Calculations on Ga substituting for Ge (Ga<sub>Ge</sub>) (site 2 of 3) in Ge<sub>3</sub>Si<sub>3</sub>N<sub>8</sub> [Cc] (1 in 6) with GGA-PBE (remark: doubtful: the moment doesn't fit the electron count, so bands are partly filled on this k-mesh) yield a net μ<sub>spin</sub> per cell of 0.500 μB and a largest single-site spin moment (m<sub>max</sub>) of 0.110 μB.
Calculations on a neutral Sb monovacancy (V<sub>Sb</sub>) in InAlAsSb [Pmm2] (32-atom cell) with HSE yield a net μ<sub>spin</sub> per cell of 1 μB and a largest single-site spin moment (m<sub>max</sub>) of 0.046 μB.
Calculations on a neutral Ba interstitial in BaThBr6 [Pmma] (32-atom cell) with PBE0 (remark: doubtful) yield a net μ<sub>spin</sub> per cell of 0.000 μB.
With PBE0, we obtain for a neutral F interstitial in InAl2N3 [P3m1] (36-atom cell) (remark: doubtful) a net μ<sub>spin</sub> per cell of 0.000 μB and a largest single-site spin moment (m<sub>max</sub>) of 0.009 μB.
With PBEsol0, we obtain for a neutral Sb vacancy in PbSb2O6 [P-31m] (27-atom cell) (remark: doubtful) a net μ<sub>spin</sub> per cell of 0.500 μB and a largest single-site spin moment (m<sub>max</sub>) of 0.104 μB.
With GGA-PBE, we obtain for a neutral Si monovacancy (V<sub>Si</sub>) (site 1 of 3) in silica [C2] (24-atom cell) a net μ<sub>spin</sub> per cell of 4 μB and a largest single-site spin moment (m<sub>max</sub>) of 0.598 μB.
Calculations on a neutral Sr monovacancy (V<sub>Sr</sub>) in strontium nitride chloride [R-3m] (under +1% of biaxial strain in the (0001) plane, 28-atom cell) with GGA-PBE yield a net μ<sub>spin</sub> per cell of 2 μB and a largest single-site spin moment (m<sub>max</sub>) of 0.490 μB.
With r²SCAN, we obtain for a neutral Cu vacancy in AgCuPO4 [P21/c] (28-atom cell) a net μ<sub>spin</sub> per cell of 3 μB and a largest single-site spin moment (m<sub>max</sub>) of 0.701 μB.